Calculated properties

| Crystal | Space group | Case | Method | Result |
|---|---|---|---|---|
| Au1 Sr2 | Pnnm | - | MS-PBEl | electronic DOS in a window of about ±0.2 eV centered on the Fermi energy 0.594 states/eV per atom |
| Nb1 Ni2 | I4/mmm | - | HSE06 | electronic DOS in a window of about ±0.2 eV centered on the Fermi energy 0.349 states/eV per atom; mean magnitude of the group velocity on the Fermi surface 5.408 10⁵ m/s |
| Hf1 N2 Zr3 | Amm2 | (010) facet, 7.6 Å thin film | LDA | electronic DOS in a window of about ±0.2 eV centered on the Fermi energy 0.767 states/eV per atom |
| SrLa2 | P-3m1 | (10-10) surface, 6.6 Å film | r2SCAN | electronic DOS in a window of about ±0.2 eV centered on the Fermi energy 1.504 states/eV per atom |